Formula, Theory, Remark, Result
hexagonal MgTe(10-10) covered by rock-salt NbN(100), r2SCAN+rVV10, this method failed a lab check: work of separation, ideal work of separation 0.78 J/m^2
trigonal Ti2O(01-11) covered by orthorhombic NiSi(001), r2SCAN+rVV10, -, ideal work of separation 3.20 J/m^2; d_min (film–substrate) 2.35 Å; CPD 1.13 eV